First-principles data

Within PBEsol, CoNi2Si6 in Immm is found to have a formation energy per atom of -0.5 eV/atom.
Within PBEsol, TiTaC2(10-10) surface in R-3m (t_film = 3.6 Å) is found to have a WF of 3.7 eV.
SiTiN2 in R-3m was studied in PBE, where its lattice parameter a equals 2.780 Å and its cell parameter along the c axis equals 15.56 Å.
Within rev-vdW-DF2, a neutral S-on-Se antisite in Ge2SSe in Pmn21 (under +2.4% of biaxial strain in the (010) plane (on the ordered crystal's own axes), 32-atom cell, from the pure elements) is found to have a defect formation enthalpy ΔHf of -0.3 eV.
TiTaAl4 in Amm2 was studied in MS2, where its density of states within about 0.4 eV of the Fermi energy equals 0.414 states/eV per atom.
Gallium-site cadmium in ordered In0.75Ga0.25Se0.5S0.5 in P3m1 (doped at 1 in 4, biaxially strained by -3% in the (0001) plane) was studied in PBE+D4 (remark: doubtful: the moment doesn't fit the electron count, so bands are partly filled on this k-mesh), where its M_tot per cell equals 0.557 μB and its highest spin magnetic moment among all atomic sites equals 0.033 μB.
A (100) slab of permingeatite (Cu3SbSe4) (t_film = 14.1 Å) was studied in PET-OMat-S (machine-learned potential) (remark: doubtful: the cell's symmetry or starting geometry may have kept it from a lower structure), where its surface energy σ equals 0.7 J m-2.
AgAu2(010) surface in Immm (t_film = 4.1 Å) was studied in MACE-MPA-0 (machine-learned potential), where its surface energy σ equals 0.9 J m-2.
Within LAK, MgHfN2(110) surface in I-42d (t_film = 8.6 Å) (remark: doubtful: it includes the strain energy of another functional's geometry) is found to have a surface energy σ of 1.9 J m-2.
Ta substituting for Hf in a sheet of Hf2ZrSe6 (25% Ta) was studied in PBEsol, where its thickness between the outermost atoms equals 3.228 Å, its average bond length at the dopant site (6 nearest neighbors) equals 2.595 Å and its per-atom area change ΔA/A0 equals -2.862 %.
Ti2ZrCN2 in I4mm was studied in PET-OMat-S (machine-learned potential), where its C44 equals 145.3 GPa, its Poisson's ratio νH in the Hill approximation equals 0.233, its polycrystalline longitudinal sound velocity equals 8.865 km s⁻¹, its polycrystalline shear wave velocity equals 5.228 km s⁻¹ and its elastic Debye temperature θD equals 780.4 K.
rock salt calcium monoselenide in Fm-3m was studied in PBEsol, where its G_VRH equals 35.08 GPa, its VRH Young's modulus equals 86.25 GPa, its C11 equals 120.4 GPa, its C12 equals 19.41 GPa, its C44 equals 27.40 GPa and its Poisson's ratio νH in the Hill approximation equals 0.229.
A neutral vacancy on the silver sublattice (next to 12 Ag) in Ag3In in P-3m1 (supercell of 36 atoms) was studied in r2SCAN, where its average displacement of first-nearest-neighbor atoms away from the defect site equals -0.035 Å and its largest displacement of a host atom equals 0.066 Å.
LaIr2As2 in P4/nmm was studied in PET-OMat-S (machine-learned potential), where its formation energy per atom equals -0.8 eV/atom.
A neutral Ge-on-Si antisite (site 2 of 5) in Sn4Ge3Si5 in Cm (36-atom cell, from the pure elements) was studied in PBEsol, where its defect formation enthalpy ΔHf equals -0.1 eV.
Sr6CaLa7 in Pm was studied in PET-OMAD-S (machine-learned potential), where its maximum zone-centre phonon frequency ω_max of the modelled cell equals 141.2 cm-1 and its E_mix (ref. Sr3Ca4 and Sr3La4, both R3m) equals 38.35 meV atom⁻¹.